Simulation summary

According to r2SCAN, harmonic, HfNb3C4 [Pm-3m] has a r2SCAN frequency of the lowest optical mode at Γ (negative values denote imaginary frequencies) of 182 cm-1, a highest Γ-point phonon frequency without LO-TO splitting (r2SCAN) of 634 cm-1, a lowest wavenumber of the cell-doubling phonons calculated with r2SCAN (negative if imaginary) of 32 cm-1, a frequency of the leading phonon instability in r²SCAN (negative, 0 if no mode is unstable) of 0 cm-1, a maximum phonon energy ħω_max (r²SCAN) of 728 cm-1 and a centre of gravity of the r²SCAN vibrational density of states of 372 cm-1.

At the the study of a defect (r2SCAN, against HSE06's band edges) level, an As_Mo center in beta′-molybdic oxide shows a formation energy of the defect with the Fermi level at mid-gap, under growth conditions that favour it of 2.28 eV.

According to r2SCAN, triclinic Na7Sr8Mn8FeH48 [P1] has a G of 22 GPa and an E of 56 GPa.

According to HSE06, beta′-lithium zirconium phosphate has a calculated minimum direct energy gap of 6.36 eV.